Computed values

RhCr<sub>2</sub> (Fd-3m, no. 227), manganese atom occupying a chromium lattice site, 1/16 substitution | r2SCAN+rVV10 | substitution energy E<sub>sub</sub> 0.10 eV
Mg2RuPt9 (P4/mmm), neutral Pt vacancy (site 3 of 4), 24-atom cell | hybrid DFT (HSE06) | average DOS within approximately ±0.4 eV of the Fermi level 0.583 states/eV per atom
ZnAuTi<sub>4</sub> (P4/mmm, no. 123) | DFT (PBEsol) | lowest zone-centre optic mode frequency (negative when imaginary) 82.91 1/cm
GeSiN2O (Cc), (010) surface, 8.5 Å film | DFT (r2SCAN) | E<sub>surf</sub> 2.01 J/m^2
ZrSe2Br2 (C2/m), Nb substituting for Zr, 1 in 10 | DFT-LDA (remark: doubtful) | calculated largest energy gap near the Fermi level 0.556 eV
MoTa, (001) film, parent-cubic {110} orientation, with a thickness of about 11 Å | DFT (PBEsol) | unit-cell parameter a 3.192 Å | lattice parameter b 4.481 Å | average nearest-neighbor distance 2.706 Å | distance between the outermost atomic planes 9.126 Å
Zn<sub>4</sub>NiPtScLa (Amm2, no. 38) | HISS | average DOS within approximately ±0.4 eV of the Fermi level 0.371 states/eV per atom | La<sub>2</sub>PtNiZn<sub>4</sub>–Sc<sub>2</sub>PtNiZn<sub>4</sub> mixing energy (Amm2 endmembers as reference) 50.59 meV atom⁻¹
Ga<sub>2</sub>Ti<sub>6</sub>As (P-62m, no. 189) | DFT (PBEsol) | formation energy from the elements -0.60 eV atom⁻¹
GaZn<sub>7</sub>Ca<sub>2</sub> (P-4m2, no. 115) | r2SCAN+SOC | formation energy from the elements -0.28 eV atom⁻¹
ordered In<sub>0.8</sub>Ga<sub>0.2</sub>P (I-4, no. 82), (100) face, film 13.7 angstroms in thickness | hybrid DFT (HSE06) | calculated E<sub>g</sub> 1.68 eV [measured: bulk In0.8Ga0.2P (alloy, F-43m): band gap = 1.54 eV (single crystal, 300 K, direct, absorption)]
PtIr (P4/nmm, no. 129), (100) face, film 8.2 angstroms in thickness | SevenNet-0 (machine-learned potential) | E<sub>surf</sub> 2.27 J/m^2
BiAu<sub>4</sub>Pd<sub>5</sub> (P4/mmm, no. 123) | SevenNet-l3i5 (machine-learned potential) | mean atomic volume 17.9 Å³/atom
Sn<sub>4</sub>AgSb<sub>5</sub> (I4/mmm, no. 139), (110) face, film 12.0 angstroms in thickness | HSE12s (remark: doubtful) | average DOS within approximately ±0.2 eV of the Fermi level 0.373 states/eV per atom
CuAuPd<sub>4</sub>, (110) film, approximately 12 Å thick, with Li on the outermost Au sites | AM05 (remark: doubtful) | work function φ 4.52 eV
Co<sub>7</sub>Fe<sub>5</sub> (P3m1, no. 156) | hybrid DFT (HSE06) (remark: doubtful: the cells may be in different spin or electronic states, so their differences needn't come from the stated change) | average DOS within approximately ±0.4 eV of the Fermi level 0.492 states/eV per atom | spin polarisation near the Fermi level -57.13 %
Sn<sub>2</sub>Si<sub>3</sub>C<sub>2</sub>Ge<sub>3</sub> (I-4m2, no. 119), (100) face, film 5.6 angstroms in thickness | DFT (r2SCAN) | average DOS within approximately ±0.2 eV of the Fermi level 0.445 states/eV per atom